{"formula": "α-cristobalite SiO2(101) with 4.9 single silanols per nm²", "case": "Cl atom (in C2H6ClSi; bonded to Si; accepting 2 H bonds from O) of the adsorbed product of the step O-H* + SiMe3Cl → O-SiMe2Cl* + CH4, coverage 0.61 per nm²", "xc": "PBEsol ΔSCF on r²SCAN+rVV10 geometries", "remark": "its lab check passed, but had no case like this; the product may have lower forms", "Cl 2p3/2 XPS peak position on a binding-energy scale zeroed at the adsorbate-free surface's vacuum level and calibrated with one measured line [eV]": 205.87}
{"formula": "adsorbate-free Ru (0001) facet", "case": "Cl atom (in Cl3OW; bonded to W, and to Ru of the surface) of reacted WOCl4 (split into Cl3OW (on Ru) and Cl (on Ru)), coverage 0.99 per nm²", "xc": "RPBE ΔSCF on r²SCAN+rVV10 geometries", "remark": "its lab check passed, but had no case like this; other products may be lower", "Cl 2p3/2 XPS peak position on a Fermi-referenced binding-energy scale calibrated with one measured line [eV]": 199.14}